Calculations on a loss peak (mostly the O-H stretch of weakly hydrogen-bonded OH bonded to Si; the lower in wavenumber of 2 such) in the infrared difference spectrum (after less before, reacting groups only, field normal to the surface, 20 cm-1 line width) of the step O-H* + HfI4 → O-HfI3* + HI on OH-terminated α-cristobalite SiO2(101) with 4.9 single Si-OH groups per nm² (simulation cell of 1.6 nm²) with r2SCAN+rVV10 (remark: not checked against measurements; the product may have lower forms) yield an infrared (IR) absorption intensity lost per simulation cell, as for one line of the same height of 25 km/mol.
Calculations on a loss peak (mostly the O-H stretch of hydrogen-bonded OH bonded to In and Zr) in the infrared difference spectrum (after less before, reacting groups only, field normal to the surface, 20 cm-1 line width) of the step O-ZrCl3* + H2O → O-ZrCl2(OH)* + HCl (earlier: ZrCl4 binds at O-H and loses Cl as HCl) on amorphous InGaZnO4 with 6.9 OH/nm² (simulation cell of 1.2 nm²) with r2SCAN+rVV10 (remark: not checked against measurements; one small patch, and a learned potential made the glass; other bonds also changed, which the equation doesn't show; the product may have lower forms) yield an infrared (IR) absorption intensity lost per simulation cell, as for one line of the same height of 450 km/mol.
With r2SCAN+rVV10, we obtain for a loss peak (mostly the Ge-H stretch of GeH bonded to three Ge) in the infrared difference spectrum (after less before, reacting groups only, field normal to the surface, 20 cm-1 line width) of the step AsH3(g) → AsH2* + H* (at two bonded surface atoms (bare Ge and bare Ge)) on otherwise H-covered Ge(110) (1.4 nm² cell) (remark: not checked against measurements; the product may have lower forms) an infrared (IR) absorption intensity lost per simulation cell, as for one line of the same height of 17 km/mol.
With r2SCAN+rVV10, we obtain for a loss peak (mostly the symmetric Si-H stretch of SiH3 bonded to Si) in the infrared difference spectrum (after less before, reacting groups only, field normal to the surface, 20 cm-1 line width) of the step SiH3* → SiH* + H2(g) (at two bonded surface atoms (Si-SiH3 and Si-H)) on otherwise H-covered Si(110) (1.3 nm² cell) (remark: not checked against measurements; the product may have lower forms) an infrared (IR) absorption intensity lost per simulation cell, as for one line of the same height of 28 km/mol.
With r2SCAN+rVV10, we obtain for a loss peak (mostly the Ga-H stretch of GaH bonded to three N) in the infrared difference spectrum (after less before, reacting groups only, field normal to the surface, 20 cm-1 line width) of the step H* + H* → H2(g) (at two neighbouring top atoms (Ga-H and Ga-H); with H on three top atoms in four) on H-covered GaN(0001) (simulation cell of 1.0 nm²) (remark: not checked against measurements; the product may have lower forms) an infrared (IR) absorption intensity lost per simulation cell, as for one line of the same height of 58 km/mol.